Relaxed structures from a DFT study of the aqueous cleavage of the Si-C bond of SiF3-CH2CH2SiH3 (a cluster model of SiC or SiCO) by HF; 3 further explicit waters

They can include metastable forms and fragments. Learned potentials proposed many of the starting structures.

The reactants' complex (2 C, 4 F, 14 H, 3 O and 2 Si atoms, singlet), relaxed in B3LYP-D4 in a continuum of water:
25
pbc="F F F"
F 2.409 1.614 0.994
Si 0.927 1.791 1.565
F 0.4 3.205 1.041
F 1.141 2.002 3.14
C -0.188 0.385 1.226
C 0.4 -0.971 1.684
Si -0.795 -2.41 1.496
F -1.489 1.977 -1.981
O 1.117 -0.831 -2.027
O 0.906 1.814 -1.731
O -1.624 -0.798 -2.315
H -1.137 0.606 1.747
H -0.424 0.376 0.151
H 0.7 -0.932 2.746
H 1.316 -1.206 1.116
H -0.16 -3.675 1.949
H -2.016 -2.171 2.31
H -1.212 -2.571 0.078
H 1.1 0.84 -1.851
H 1.367 -1.264 -1.197
H 1.397 2.279 -2.427
H -0.471 1.948 -1.886
H -2.062 -1.22 -1.56
H -1.738 0.163 -2.169
H 0.137 -0.952 -2.1

The products' complex (2 C, 4 F, 14 H, 3 O and 2 Si atoms, singlet), relaxed in B3LYP-D4 in a continuum of water:
25
pbc="F F F"
F -0.767 0.882 2.638
Si -0.735 -0.748 2.636
F 0.956 -0.704 2.487
F -2.413 -0.795 2.776
C -1.74 0.811 -0.976
C -0.371 1.489 -0.82
Si 0.631 1.558 -2.403
F -0.577 -1.474 4.087
O 2.726 -0.554 0.427
O 0.951 -2.005 -0.577
O -0.801 -1.646 1.22
H -2.374 1.342 -1.705
H -2.286 0.786 -0.019
H -0.49 2.521 -0.445
H 0.237 0.961 -0.067
H 0.876 0.181 -2.92
H -0.081 2.318 -3.466
H 1.953 2.203 -2.176
H -1.694 -1.887 0.928
H 1.741 -1.378 -0.276
H 0.208 -1.87 0.134
H -1.637 -0.229 -1.324
H 0.612 -1.688 -1.434
H 2.223 -0.396 1.254
H 2.853 0.32 0.023

An intermediate (2 C, 4 F, 14 H, 3 O and 2 Si atoms, singlet), relaxed in B3LYP-D4 in a continuum of water:
25
pbc="F F F"
F 1.505 2.287 -0.034
Si 2.293 0.829 -0.032
F 3.814 0.789 0.58
F 2.922 1.206 -1.565
C 1.394 -0.707 -0.597
C 0.04 -0.369 -1.272
Si -0.855 -1.882 -1.921
F 1.728 0.657 1.642
O -1.223 2.682 0.594
O -0.738 0.838 2.292
O -2.004 -1.349 1.84
H 1.228 -1.385 0.255
H 2.042 -1.243 -1.311
H 0.184 0.331 -2.113
H -0.632 0.143 -0.563
H -2.159 -1.523 -2.542
H -1.121 -2.84 -0.811
H -0.032 -2.587 -2.941
H 0.238 0.699 2.097
H -1.818 2.41 -0.123
H -0.333 2.708 0.192
H -1.037 1.562 1.621
H -1.236 -0.035 2.081
H -2.752 -1.208 1.236
H -1.449 -2.012 1.396

The products' complex (2 C, 4 F, 14 H, 3 O and 2 Si atoms, singlet), relaxed in B3LYP-D4 in a continuum of water:
25
pbc="F F F"
F 2.732 -2.825 0.463
Si 2.165 -1.594 -0.426
F 1.571 -1.751 -1.927
F 2.058 -0.166 0.328
C -0.175 1.887 -1.605
C -0.227 2.676 -0.289
Si -1.299 1.917 1.052
F 3.677 -1.256 -1.021
O 0.509 -2.052 0.156
O -1.655 -1.321 -1.052
O 0.105 -1.969 2.709
H -1.182 1.747 -2.034
H 0.436 2.405 -2.362
H 0.789 2.803 0.125
H -0.609 3.697 -0.47
H -1.335 2.797 2.251
H -2.697 1.735 0.573
H -0.792 0.587 1.477
H -0.435 -2.703 3.044
H 0.325 -2.034 1.156
H 0.265 0.888 -1.458
H -1.526 -0.547 -1.625
H -0.321 -1.737 -0.341
H -0.4 -1.166 2.922
H -1.977 -2.02 -1.644
